DFT results

Formula, Space group, System, Theory, Remark, Result
Sr2TeBr2, "C2/m, monoclinic", -, PBEsol+D3, -, volume 33.8 Å³/atom
Cs3Bi3Se5S, Cm, -, HSE, doubtful: it includes the strain energy of another functional's geometry, energy of mixing from CsBiSe2 and CsBiS2 in the R3m structure 1.742 meV/atom
NiFe5, "P4/mmm, tetragonal", uniaxially strained by +3% along [001], SCAN+rVV10, not the ground state, density of states within about 0.2 eV of the Fermi level 0.650 states/eV per atom; spin polarisation near the Fermi level -57.30 %; largest spin moment on one atom 2.818 μB
Al3In2PdY3, "P-62m, hexagonal", -, PBEsol+DMFT, -, largest lasting moment of a d shell in the paramagnet 0.020 μB; largest instantaneous moment of a d shell 0.762 μB; mass enhancement of the quasiparticles 1.002
Zn8S6TeSe, Pm, -, GGA-PBEsol, -, hole mass (harmonic mean over directions) 0.391 m_e; shear modulus (Hill average) 31.52 GPa; Young's modulus (Hill average) 82.51 GPa; Poisson's ratio (Hill average) 0.309; longitudinal speed of sound in a polycrystal 4.947 km/s
LuNaSb2O6, "R3, rhombohedral", -, DFT-LDA, -, hole mass (harmonic mean over directions) 1.785 m_e
RbCrTe2, R3m, -, GGA-PBEsol, -, highest zone-centre vibration of the computed cell 221.0 cm⁻¹; largest spin moment on one atom 3.145 μB
ordered Mg0.4Zn0.6S0.2Te0.8, "R3m, rhombohedral", biaxially strained by +1% in the (11-20) plane, MACE-MPA-0+D3(BJ) (machine-learned potential), -, volume 28.6 Å³/atom
Au2AgK3Cl6, "C2/m, monoclinic", -, r²SCAN, -, volume 37.3 Å³/atom
In6PAs3Sb2, "P3m1, trigonal", -, GGA-PBEsol, -, calculated band gap 0.00 eV
Ti4CN3, "I4/mmm, tetragonal", -, HSE, -, density of states within about 0.2 eV of the Fermi level 0.235 states/eV per atom
ordered Cd0.25Mg0.75Se0.25Te0.75, "R3m, rhombohedral", at 2 GPa, r²SCAN, without LO-TO splitting, top optical phonon 323 cm-1